Computed values

formula, symmetry, case, functional, remark, surface energy γ [J/m2]
TiScH₄, No. 123, (101) surface, r²SCAN, -, 1.15
Ga₄SbSi₃P₃N₁₂, No. 218, (210) surface, r²SCAN, may be polar, 2.22